PBEsol gives MnV2Te4 (Cm) (remark: doubtful: a reported test of magnetic order or of stability may not show what is said of it) a magnetic moment of 0.5 μB per atom.
PBEsol+U gives Cs3MnO4 (I-42m) a magnetic moment of 0.2 μB per atom.
r2SCAN predicts that full-Heusler Co2FeAl (+2.4% biaxial strain parallel to (110), zero out-of-plane strain) has a magnetic moment of 1.3 μB per atom. When unstrained Co2FeAl (Heusler, Fm-3m) is measured, the saturation moment per atom is 1.24 μB.
LDA predicts that Fe3Pt2Pd5 (P4/mmm) has a magnetic moment of 1.1 μB per atom.
TASK predicts that Sn2Mn3S3Se2 (R3m) has a magnetic moment of 1.4 μB per atom.
PBEsol gives Cu2CrGeSe4 (I-42m) (fixed Cu2CrSiSe4 cell) a magnetic moment of 0.5 μB per atom.
r2SCAN predicts that Heusler Co2MnGa (Fm-3m) (-2.4% uniaxial strain along [110]) has a magnetic moment of 1.1 μB per atom. As measured, unstrained Co2MnGa (cubic Heusler, Fm-3m) has a saturation moment per atom of 1.01 μB.
HSE06 gives MnRhCoSi (F-43m) (-1% biaxial strain in the (001) plane) a magnetic moment of 1.3 μB per atom.
HSE12s predicts that EuNi4Sb2 (P42/mnm) has a magnetic moment of 1.4 μB per atom.
r2SCAN gives TiVCr2N4 (Pmm2) (at 4.5 GPa) a magnetic moment of 0.9 μB per atom.
MS1 predicts that TiFeN (P4/nmm) (parallel spin alignment) has a magnetic moment of 0.8 μB per atom.
WC gives Co2NiCu (P4mm) a magnetic moment of 0.9 μB per atom.
r2SCAN gives Pt7Ni3 (C2/m) (FM ordering) a magnetic moment of 0.5 μB per atom.
r2SCAN gives KLaRu2O6 (C2/m) a magnetic moment of 0.4 μB per atom.
LDA gives MnZn (P4/mmm) (spin spiral, turn angle 120°) a magnetic moment of 0.0 μB per atom.
mBEEF gives SrRuFeO6 (P-31c) a magnetic moment of 0.7 μB per atom.
r2SCAN+SOC predicts that CeFe2Zn3 (P6/mmm) (remark: doubtful) has a magnetic moment of 0.0 μB per atom.
MS-PBEl gives Y2Co5P2 (P4/mmm) a magnetic moment of 0.1 μB per atom.
PBEsol+SOC gives LaNiO2 (R-3m) (on the lattice of GdNiO2) a magnetic moment of 0.2 μB per atom.
v2-sregTM gives HgVS2 (Pmc2_1) (AFM stacking of FM (100) layers) a magnetic moment of 0.0 μB per atom.
LAK predicts that Y6OsO12 (R-3) has a magnetic moment of 0.1 μB per atom.
HSEsol gives GdHO2 (P2_1/m) a magnetic moment of 1.8 μB per atom.
SOGGA predicts that Mn6GaSn (P4/mmm) (remark: not the ground state; doubtful: the cells may be in different spin or electronic states, so their differences needn't come from the stated change) has a magnetic moment of 1.0 μB per atom.
rev-vdW-DF2 predicts that Ca3Fe2O5Br2 (I4/mmm) (biaxially strained by -3% in the (001) plane) has a magnetic moment of 0.6 μB per atom.
BLYP predicts that Fe2WCSn (P4/mmm) (biaxially strained by -1% in the (001) plane) has a magnetic moment of 0.7 μB per atom.
r2SCAN predicts that MnH2 (I4/mmm) (at 15 GPa) (remark: not the ground state) has a magnetic moment of 0.0 μB per atom.
PBEsol gives PuSe (Pm-3m) a magnetic moment of 3.0 μB per atom.
r2SCAN gives CoZrO3 (R-3) a magnetic moment of 0.6 μB per atom.
HSE06 predicts that LaVMnP2 (I-4m2) (fixed SrVMnP2 cell) (remark: doubtful) has a magnetic moment of 0.3 μB per atom.
LDA predicts that NiCo6Ge (P-6m2) (+1.5% biaxial strain in the (0001) plane, other dimensions held) has a magnetic moment of 1.1 μB per atom.
LAK predicts that K2MnS2 (Ibam) (+0.75% uniaxial strain along [100]) has a magnetic moment of 1.0 μB per atom.
PBEsol predicts that monoclinic iron(III) niobate (P2/c) (biaxially strained by +2% in the (001) plane) has a magnetic moment of 0.8 μB per atom.